[GGA-PBE] InOCl, sheet: VBM depth below vacuum = 7.43 eV
[MS2] GeSSe, isolated sheet (remark: doubtful): VBM depth below vacuum = 6.26 eV
[TPSS] SnSSe, isolated sheet: VBM depth below vacuum = 6.15 eV
[LDA] SnTe, isolated sheet: VBM depth below vacuum = 4.09 eV
[PBE+D3(BJ)] Bi2Te2Se, isolated sheet (remark: doubtful): VBM depth below vacuum = 5.91 eV
[GGA-PBE] GeBiSbTe4, isolated sheet (remark: doubtful): VBM depth below vacuum = 5.11 eV
[LDA] CdSeMoO6, sheet: VBM depth below vacuum = 8.72 eV
[GGA-PBEsol] AlSe, isolated sheet: VBM depth below vacuum = 5.90 eV
[RPBE] BiOI, sheet, +3% uniaxial strain along a shortest lattice vector: VBM depth below vacuum = 6.09 eV
[HSE06@PBE] MoSe2, sheet, +2.25% biaxial strain in its plane: VBM depth below vacuum = 5.53 eV
[PBE+D3(BJ)] Sb4Se3Te3, sheet, +3% biaxial strain in its plane (remark: doubtful): VBM depth below vacuum = 5.08 eV
[PBE0@PBE] MoS2, isolated sheet: VBM depth below vacuum = 6.44 eV
[HSEsol] CaHgCl4, isolated sheet: VBM depth below vacuum = 8.58 eV
[HSE] Ga2TeSe, sheet, +1% biaxial strain in its plane (remark: doubtful: the step to a band edge, which was taken from another method's bands, may not hold here): VBM depth below vacuum = 6.19 eV
[GGA-PBEsol] Bi3SbTe6, isolated sheet, +3.2% in-plane biaxial strain: VBM depth below vacuum = 5.41 eV
[r²SCAN] WMoS2Se2, isolated sheet: VBM depth below vacuum = 5.69 eV